Pb4Sn4Se5STe2 (Fmm2) by AM05 (remark: doubtful: it includes the strain energy of another functional's geometry) => mixing enthalpy with respect to Pmm2 Pb2Sn2S3Te and Pmm2 Pb2Sn2Se3Te -2.882 meV per atom
orthorhombic Pb4Sn4SeS5Te2 (Fmm2, #42) by BEEF-vdW (remark: doubtful: the cell and its end members may not have kept one structure) => mixing enthalpy with respect to Pmm2 Pb2Sn2S3Te and Pmm2 Pb2Sn2Se3Te 5.559 meV per atom